Computed values

compound, symmetry, case, method, remark, result
rhombohedral LuZrN₂, R3̄m, "face: (0 0 1), rich: N", r2SCAN, -, surface formation energy of the most stable termination of the (001) facet at the upper limit of the nitrogen chemical potential 1.65 J/m²
monoclinic Zr₃CuGa₃(001), C2/m, -, "RPA, on RPBE's structures", -, E_ads^RPA(CO) -1.16 eV
cubic HfMoZn₄, F4̄3m, -, r2SCAN, -, calculated band-gap energy 0.00 eV
tetragonal CdGaAlTe₄, I4̄, -, "the study of doping limits (r²SCAN, against HSE06's band edges)", -, "CBM energy minus n-type Fermi-level pinning energy 0.49 eV; lowest Fermi level attainable by p-type doping, referenced to the VBM 0.43 eV; larger of the doping-limit offsets EC − E_lim(n) and E_lim(p) − EV 0.49 eV"
orthorhombic Tb₃GaTe₂, Immm, -, r²SCAN+rVV10, -, shear modulus G 37 GPa; Young's modulus E 93 GPa
Sr16MoSi7O32, P1, -, r²SCAN0, the magnetic order is undecided, magnetization M 0.04 Bohr magnetons per atom
rhombohedral Sm₂InTe, R3̄m, -, r²SCAN+rVV10, 4f moments left out, magnetization M 0.00 Bohr magnetons per atom
LiSn2Se3, Immm, (105) surface, r²SCAN+rVV10, -, surface formation energy 0.40 J/m²